formula	space group	system	method	remark	result
tetragonal HfZrGe₂O₈	I4̄	-4.5% (001) biaxial strain	DFT (PBE)	doubtful	strain-induced change in total energy 66.36 meV atom⁻¹
B₂PN	-	isolated sheet, in-plane ε_xx = ε_yy = +3%	GFN1-xTB (tight binding)	-	strain-induced change in total energy 47.05 meV atom⁻¹; mean in-plane stress (σ_xx + σ_yy)/2 (negative in compression) 6.454 N/m
HfZrTi2O8	C222	+3% uniaxial strain along [010]	DFT (PBE)	-	strain-induced change in total energy 4.202 meV atom⁻¹; uniaxial tensile stress (negative in compression) 3.522 GPa
tetragonal NbNiAl₂	I4̄m2	strained +4.5% in shear between [110] and [001]	MACE-MPA-0 (machine-learned potential)	-	strain-induced change in total energy 4.575 meV atom⁻¹; shear stress 2.213 GPa
Cs2PbO3	Cmc21	+2% uniaxial strain along [001]	PET-MAD-S 1.6 (machine-learned potential)	-	strain-induced change in total energy 2.239 meV atom⁻¹; uniaxial tensile stress (negative in compression) 1.564 GPa
cubic Cs₂KInI₆	Fm3̄m	+2.4% biaxial strain in (001), no Poisson relaxation	DFT (PBEsol)	-	strain-induced change in total energy 4.550 meV atom⁻¹; avg. in-plane stress (+ = tension) 0.640 GPa
trigonal ordered Ga₀.₆₂₅Al₀.₃₇₅N	P3m1	uniaxially strained by -0.5% along [11̄00]	PET-MAD-S 1.6 (machine-learned potential)	-	strain-induced change in total energy 0.234 meV atom⁻¹; uniaxial tensile stress (negative in compression) -1.451 GPa
WMoS2Te2	P-6m2	+3% biaxial strain in the (0001) plane	PET-OMat-S+D3(BJ) (machine-learned potential)	-	strain-induced change in total energy 23.02 meV atom⁻¹; avg. in-plane stress (+ = tension) 5.750 GPa
rhombohedral ordered KCl₀.₅Br₀.₅	R3̄m	-1% (0001) biaxial strain	r2SCAN+rVV10	-	strain-induced change in total energy 0.609 meV atom⁻¹; avg. in-plane stress (+ = tension) -0.252 GPa
tetragonal Mg₂SnSiN₄	I4̄	+1.5% (001) biaxial strain	DFT (PBEsol)	-	strain-induced change in total energy 2.149 meV atom⁻¹; avg. in-plane stress (+ = tension) 1.941 GPa
GeSiO4	Cmmm	+1.5% uniaxial strain along [100]	rigid-ion Morse (force field)	-	strain-induced change in total energy 2.050 meV atom⁻¹; uniaxial tensile stress (negative in compression) 4.852 GPa
tetragonal ordered Cd₀.₅Hg₀.₅S	P4̄m2	-2.25% biaxial strain in (001), no Poisson relaxation	DFT (PBEsol)	-	strain-induced change in total energy 11.35 meV atom⁻¹; avg. in-plane stress (+ = tension) -3.196 GPa
tetragonal Cd₃SeTe₂	I4̄m2	-1.6% (001) biaxial strain	DFT (PBEsol)	-	strain-induced change in total energy 2.410 meV atom⁻¹; avg. in-plane stress (+ = tension) -0.689 GPa
cubic perovskite BaZrO₃	-	+1.2% (110) biaxial strain	rigid-ion Morse (force field)	-	strain-induced change in total energy 4.393 meV atom⁻¹; avg. in-plane stress (+ = tension) 3.889 GPa
double perovskite Cs₂AgSbCl₆	-	uniaxially strained by -3% along [001]	PET-OMAD-S (machine-learned potential)	-	strain-induced change in total energy 3.335 meV atom⁻¹; uniaxial tensile stress (negative in compression) -1.264 GPa
monoclinic CoNi₃Si₄	Pm	+4.5% biaxial strain in (010), no Poisson relaxation	GFN1-xTB (tight binding)	-	strain-induced change in total energy 39.10 meV atom⁻¹; avg. in-plane stress (+ = tension) 9.430 GPa
monoclinic ordered Mg₀.₅Zn₀.₅O	Pm	-2.25% biaxial strain in (001), no Poisson relaxation	rigid-ion Morse (force field)	-	strain-induced change in total energy 10.96 meV atom⁻¹; avg. in-plane stress (+ = tension) -6.900 GPa
orthorhombic ordered SnS₁.₅Se₀.₅	Pmc2₁	uniaxially strained by -1.2% along [010]	SevenNet-l3i5+D3(BJ) (machine-learned potential)	-	strain-induced change in total energy 0.928 meV atom⁻¹; uniaxial tensile stress (negative in compression) -1.058 GPa
hexagonal CaHgOS	P6₃mc	-0.8% (0001) biaxial strain	SevenNet-0 (machine-learned potential)	-	strain-induced change in total energy 0.975 meV atom⁻¹; avg. in-plane stress (+ = tension) -0.959 GPa
MgZnSnO4	Imma	+2% biaxial strain in the (001) plane	DFT (PBEsol)	-	strain-induced change in total energy 4.689 meV atom⁻¹; avg. in-plane stress (+ = tension) 3.253 GPa
orthorhombic GeSc₂SeTe₃	Imm2	uniaxially strained by -3% along [010]	DFT (LDA)	doubtful	strain-induced change in total energy 13.30 meV atom⁻¹
tetragonal perovskite BaTiO₃	-	uniaxially strained by -1.2% along [001]	DFT (PBE)	-	strain-induced change in total energy 0.439 meV atom⁻¹; uniaxial tensile stress (negative in compression) -0.698 GPa
rhombohedral CoV₂RuO₆	R3	-1% (0001) biaxial strain	DFT (PBEsol)	doubtful	strain-induced change in total energy 1.247 meV atom⁻¹; avg. in-plane stress (+ = tension) -1.947 GPa
trigonal ordered ZnS₀.₅Se₀.₅	P3m1	uniaxially strained by +0.75% along [112̄0]	DFT (PBE)	-	strain-induced change in total energy 0.264 meV atom⁻¹; uniaxial tensile stress (negative in compression) 0.581 GPa